With r²SCAN+rVV10, we obtain for the ligand transfer F* + GeCl4 → Cl* + GeFCl3, which hands Cl to a top Si atom (originally bonded to 3 O and 1 F) on amorphous SiO2 with 4.1 F per nm² (1.45 nm² cell) (remark: one patch of a glass that a learned potential made; the surface is metastable, as it has a lower form) a length of the new Cl-Si bond in the product of 2.01 Å.